PBEsol+D3 run on Sr2AsCl (No. 166) finished: directional harmonic mean hole mass ⟨1/m_h*⟩⁻¹ = 0.547 mₑ, G_H = 20.62 GPa, Young's modulus E in the Hill approximation = 51.16 GPa, C11 = 68.39 GPa, C12 = 20.37 GPa
r2SCAN run on Mg5SrN2Sb2 (No. 139) finished: directional harmonic mean hole mass ⟨1/m_h*⟩⁻¹ = 0.167 mₑ, G_H = 58.82 GPa, Young's modulus E in the Hill approximation = 140.7 GPa, max. Γ phonon freq. (computed cell) = 493.1 cm^-1, VRH Poisson's ratio = 0.196, polycrystalline longitudinal elastic wave velocity v_l = 5.979 km s⁻¹
r2SCAN run on SnMg3Te4 (No. 121) finished: directional harmonic mean hole mass ⟨1/m_h*⟩⁻¹ = 0.629 mₑ
SCAN run on Sn2AlNaO6 (No. 146) finished: directional harmonic mean hole mass ⟨1/m_h*⟩⁻¹ = 3.169 mₑ
LDA run on ordered AuSn0.5Ge0.5Br3 (No. 148) finished: directional harmonic mean hole mass ⟨1/m_h*⟩⁻¹ = 0.233 mₑ
PBEsol run on Cd4Zn2SeS3Te2 (C2) (remark: doubtful) finished: directional harmonic mean hole mass ⟨1/m_h*⟩⁻¹ = 0.196 mₑ
r2SCAN run on ordered Cs0.5Rb0.5HBr2 (No. 97) (remark: doubtful) finished: directional harmonic mean hole mass ⟨1/m_h*⟩⁻¹ = 1.228 mₑ
GAM run on Al3InSc2N6 (No. 164) finished: directional harmonic mean hole mass ⟨1/m_h*⟩⁻¹ = 0.644 mₑ